DFT results

crystal	space group	theory	volume per atom [Å³ per atom]
YIn3O3	Cmc21	r²SCAN	18.5
LiK3Ge2Si2	Pnma, #62	r²SCAN	28.8
YMnInO5 (yttrium manganese indium oxide)	Pnma, #62	r2SCAN+U	11.9
Zn4TiO5 (zinc titanium oxide)	Pmn2_1, #31	r2SCAN+U	11.9